Simulation summary

PBEsol on HSE06 geometries predicts that a substitutional tungsten impurity at the indium site in InGaZnO4 [P2/m] (Ga and Zn ordered in rows, charge +2, spin 1/2, on the In site with 6 O at a mean 2.19 Å, about Ci symmetry, nucleus: Zn with 4 O at 1.96 to 2.06 Å, 3.58 Å from the atom with the most spin, mean of 2 alike) (remark: sensitive to the k-mesh) has a quadrupole coupling eQVzz/h of ⁶⁷Zn of 9.30 MHz and a net spin on the atom (in its Voronoi cell) of 0.002 electrons.
HSE06 predicts that a pair made of a substitutional silver impurity at the zinc site and a substitutional lithium impurity at the zinc site in ZnO (charge -1, spin 1/2, about Cs symmetry, nucleus: Zn with 4 O at 1.92 to 1.98 Å, 3.21 Å from the atom with the most spin, mean of 2 alike) has a quadrupole coupling eQVzz/h of ⁶⁷Zn of -6.59 MHz, a field-gradient asymmetry η of 0.83, a net spin on the atom (in its Voronoi cell) of 0.000 electrons, a net s spin on the atom (in its PAW sphere) of -0.002 electrons, a net p spin on the atom (in its PAW sphere) of -0.002 electrons and a net d spin on the atom (in its PAW sphere) of 0.005 electrons.